DFT results

Calculations on C on O's site with added H near the interface of amorphous SiO2 on amorphous InGaZnO4 (model 2) (6.6 Å into the amorphous InGaZnO4 from interface 1) with hybrid DFT (HSE06) (remark: one site in one model; includes a wider rearrangement of the stack; the passivant doesn't stay bonded at the defect; not checked against measurements) yield a dissociation energy for release of a free H atom, defect charge q = 0 in both initial and final states of 2.54 eV.

Calculations on a shorted Hf$_{0.5}$Zr$_{0.5}$O$_2$-based FeCAP (Pca21 phase, (111) orientation) with Rh(111) electrodes (6 cation planes thick, ordered alloy, fcc Rh strained to fit the film, abrupt single-domain model, polarization counted from cubic fluorite, with 1/2 O added for each outermost cation at its top interface, polarized toward the top interface) with LDA on r2SCAN+rVV10 geometries (remark: not checked against measurements) yield an internal electric field along the film normal (positive along the polarization) of 3.9 MV/cm.